DFT results

* subsurface B_i below the stepped Mo(321) surface, B: 1.8 at./nm², strongest-binding site 2.15–4.3 Å deep: BEEF-vdW on rescaled rev-vdW-DF2 geometries (remark: the same calculation in rev-vdW-DF2 missed its lab check on pure metals) reaction energy ΔE for BH3(g) → absorbed B + 3/2 H2(g) (ΔE < 0 exothermic) 0.51 eV, energy relative to adsorbed B 1.58 eV
* subsurface interstitial C under the Ir(100) surface, 1.7 C atoms/nm², most stable site up to 2.15 Å deep: RPBE on rescaled rev-vdW-DF2 geometries (remark: the same calculation in rev-vdW-DF2 missed its lab check on pure metals; the real surface reconstructs, unlike this one) absorption energy (C referenced to gas-phase CH4 − 2 H2, negative = exothermic) 3.71 eV, energy relative to adsorbed C 2.47 eV
* subsurface interstitial Cl under the Ni/Si-terminated NiSi(111) surface, axes b < a < c, 1.3 Cl atoms/nm², most stable site 2.15 to 4.3 Å deep: rev-vdW-DF2 (remark: this method missed its lab check on pure metals; a whole plane shifted sideways, so it may depend on the slab's size; metastable, as a structure with a displaced host atom lies over 1 eV lower) absorption energy of chlorine with respect to gaseous HCl minus half a molecule of H2 (negative values are exothermic) 5.28 eV, energy relative to adsorbed Cl 6.86 eV
* atomic sulfur incorporated interstitially in tetragonal MoSi2 just below its Si-terminated (112) facet, S coverage of 1.2 atoms/nm², most favorable site at most 2.15 Å beneath the surface: r2SCAN+rVV10 on rescaled rev-vdW-DF2 geometries (remark: the same calculation in rev-vdW-DF2 missed its lab check on pure metals; metastable, as a structure with a displaced host atom lies over 1 eV lower) reaction energy for H2S(g) → S(absorbed) + H2(g) (negative if exothermic) 4.22 eV, energy relative to adsorbed S 5.55 eV
* Rh(110) with subsurface interstitial H, H coverage of 1.6 atoms/nm², most favorable site at most 2.15 Å beneath the surface: rev-vdW-DF2 (remark: this method missed its lab check on pure metals) incorporation energy of H with μ_H = ½ E(H2) (gas-phase molecule, negative if exothermic) 0.30 eV, energy relative to adsorbed H 0.71 eV
* W(110) with subsurface interstitial F, F: 1.8 at./nm², strongest-binding site 2.15–4.3 Å deep: rev-vdW-DF2 (remark: this method missed its lab check on pure metals) absorption energy of fluorine with respect to gaseous HF minus half a molecule of H2 (negative values are exothermic) 5.16 eV, energy relative to adsorbed F 6.39 eV